Computed values

Formula, System, Theory, Remark, Result
amorphous In-Ga-Zn-O (In:Ga:Zn = 10:1:1), "random atom, defect-free", LAK ΔSCF on r2SCAN geometries, not checked against measurements; a learned potential made the glass, "ΔE_B(In 3d) relative to the In average in the defect-free film (mean of 14 sites) 0.05 eV; shift in In 3d core-electron binding energy (ΔCEBE) from the In average of the film without defects, minimum of 14 sites -0.27 eV; In 3d core-level binding energy shift relative to the In average in the defect-free film (maximum over 14 sites) 0.32 eV; site-to-site variation (1σ) in the In 3d core-level shift across 14 sites 0.17 eV; mean In 3d binding energy of the 6 sites bound to 5 O minus that of all In atoms in the defect-free film 0.11 eV; mean In 3d binding energy of the 8 sites bound to 6 O minus that of all In atoms in the defect-free film 0.02 eV"
amorphous indium-zinc oxide (1:2 In:Zn), "In atom (neighbours O at 2.08, 2.10, 2.12, 2.14 and 2.35 Å; nearest metal Zn at 3.00 Å; 2.36 Å from the defect) at an O vacancy (charge +2; the missing O was bonded to 2 In and 2 Zn; nearest metals In at 2.4 Å, Zn at 2.5 Å, Zn at 2.7 Å, In at 2.8 Å and Zn at 2.9 Å)", r2SCAN ΔSCF, "not checked against measurements; a learned potential made the glass; includes a lasting rearrangement of the glass; without the cell's charged background, about 0.2 eV higher per unit of positive charge", "In 3d chemical shift in binding energy, referenced to the average of all In sites in the defect-free film 0.47 eV"
amorphous indium-zinc oxide (5:1 In:Zn), "In atom (with a share of the trapped electrons; neighbours O at 2.10, 2.19 and 2.26 Å; nearest metal In at 3.26 Å; 1.86 Å from the defect) at an O vacancy (charge 0; the missing O was bonded to 4 In; nearest metals In at 1.9 Å, In at 2.3 Å, In at 2.5 Å, In at 2.7 Å and Zn at 3.1 Å)", r2SCAN ΔSCF, not checked against measurements; a learned potential made the glass; it may ionize in a larger cell, "In 3d chemical shift in binding energy, referenced to the average of all In sites in the defect-free film -0.59 eV"
amorphous In-Zn oxide (In:Zn = 2:1), "In atom (with a share of the trapped electrons; neighbours O at 2.12, 2.14, 2.21, 2.21 and 2.38 Å; nearest metal In at 2.81 Å; 4.39 Å from the defect) at interstitial H (charge -1; as a hydroxyl; nearest metals In at 2.4 Å, In at 2.5 Å, In at 2.6 Å, Zn at 2.6 Å and In at 2.9 Å)", HSE06 ΔSCF on r2SCAN geometries, "not checked against measurements; a learned potential made the glass; the structure isn't a minimum in HSE06; it may ionize in a larger cell; metals trap two of the electrons, and in HSE06 such forms are almost never as stable as charge +1; includes a lasting rearrangement of the glass; without the cell's charged background, about 0.2 eV higher per unit of positive charge", "In 3d chemical shift in binding energy, referenced to the average of all In sites in the defect-free film -0.79 eV"